DFT results

Q: What does LAK on r2SCAN geometries give for a Zn atom (bonded to 4 O; to 5 O without the defect; 2.38 Å from the defect) at an O vacancy holding one H (charge +1; as H on metal; the missing O was bonded to 4 Zn; nearest metals Zn at 1.9 Å, Zn at 2.0 Å, Zn at 2.0 Å, Zn at 2.4 Å and Zn at 3.1 Å) in amorphous Ga-Zn oxide (Ga:Zn = 1:5) (remark: such values missed their lab check; a learned potential made the glass)?
A: The zinc-67 quadrupolar coupling C_Q is 17.7 MHz.

Task: estimate the HSE06 on r2SCAN geometries result for a Zn atom (neighbours O at 1.99, 2.05, 2.06 and 2.07 Å; H at 1.82 Å; nearest metal Zn at 2.89 Å; 1.82 Å from the defect) at interstitial H (charge -1; as H on metal; nearest metals Zn at 1.8 Å, In at 2.0 Å, Zn at 2.8 Å, Zn at 3.0 Å and In at 3.0 Å) in In-Zn-O in the amorphous phase (In:Zn at. ratio 1:2) (remark: such values missed their lab check; a learned potential made the glass; usually not the lowest form at this charge).
Answer: zinc-67 quadrupolar coupling C_Q 11.7 MHz and asymmetry parameter η of the electric field gradient tensor 0.69